DFT results

InCu5Ga2 [I4/mmm] by PET-OMAD-S (machine-learned potential) (remark: doubtful: it relaxed to a cell whose proportions differ from the given one's by over 8%) -> highest phonon frequency at q = 0 for the cell used in the calculation 235.9 1/cm, In$_{3}$Ga–Cu$_{3}$Ga mixing energy (Pm$\bar{3}$m endmembers as reference) 92.31 meV per atom
KSrCaBiO$_{5}$ [Imm2, orthorhombic] by PBEsol -> highest phonon frequency at q = 0 for the cell used in the calculation 630.0 1/cm
PbSnO3 [P4mm] by PBEsol -> highest phonon frequency at q = 0 for the cell used in the calculation 760.0 1/cm
MgZnPb6S6Se2 [Imm2] by SevenNet-0 (machine-learned potential) -> highest phonon frequency at q = 0 for the cell used in the calculation 249.9 1/cm
Hf2TiVTa4Ge4 [Amm2] by PET-MAD-S 1.6 (machine-learned potential) -> highest phonon frequency at q = 0 for the cell used in the calculation 269.0 1/cm
SrSiVBiO$_{8}$ [P3, trigonal] by r²SCAN -> highest phonon frequency at q = 0 for the cell used in the calculation 968.6 1/cm
BaSrSnO$_{4}$ (barium strontium tin oxide) [Cmc2$_{1}$, orthorhombic] by SevenNet-l3i5 (machine-learned potential) -> highest phonon frequency at q = 0 for the cell used in the calculation 675.2 1/cm, Sr$_{2}$SnO$_{4}$–Ba$_{2}$SnO$_{4}$ mixing energy (Cmce endmembers as reference) 18.38 meV per atom
YLuCl$_{5}$F [I4mm, tetragonal] by PET-MAD-S 1.6 (machine-learned potential) -> highest phonon frequency at q = 0 for the cell used in the calculation 459.8 1/cm
CsKSiF$_{2}$Br$_{2}$Cl$_{2}$ [F222, orthorhombic] by PBEsol -> highest phonon frequency at q = 0 for the cell used in the calculation 834.1 1/cm, Cs$_{2}$SiF$_{2}$Br$_{2}$Cl$_{2}$–K$_{2}$SiF$_{2}$Br$_{2}$Cl$_{2}$ mixing energy (Fmmm endmembers as reference) 10.16 meV per atom
Ti$_{4}$Cu$_{5}$Ag$_{7}$ intermetallic [P$\bar{4}$3m, cubic] by EAM (force field) -> highest phonon frequency at q = 0 for the cell used in the calculation 250.2 1/cm
ordered Sr$_{0.5}$Ca$_{1.5}$SnO$_{4}$ [Amm2, orthorhombic] by SevenNet-l3i5 (machine-learned potential) -> highest phonon frequency at q = 0 for the cell used in the calculation 776.6 1/cm
ordered Ba$_{0.5}$Sr$_{1.5}$MgS$_{2}$Br$_{2}$ [Amm2, orthorhombic] by PET-MAD-S 1.6 (machine-learned potential) -> highest phonon frequency at q = 0 for the cell used in the calculation 393.1 1/cm